Calculated properties

Crystal; Symmetry; Method; Result
tetragonal GaTlTe2; I4/mcm; r2SCAN+rVV10; net magnetic moment 0.00 μB/atom
rhombohedral Au3LuCl6; R-3; r²SCAN; formation energy -1.18 eV/atom